First-principles data

- tetragonal Na2MnZnSb2 (P-4m2), +1% isotropic strain within the (001) plane: SevenNet-0 (machine-learned potential) volume 25.3 Å³ per atom
- trigonal Cd2SeTe (P3m1): DFT-PBE volume 33.0 Å³ per atom